| Crystal | Space group | System | Functional | E_surf [J/m^2] |
|---|---|---|---|---|
| IrRh | Pmmm | (110) surface, 4.4 Å film | PET-OMAD-S (machine-learned potential) | 2.33 |
| rhombohedral AlAg (11-20) | R-3m | 7.4 Å film | PET-MAD-S 1.6 (machine-learned potential) | 1.06 |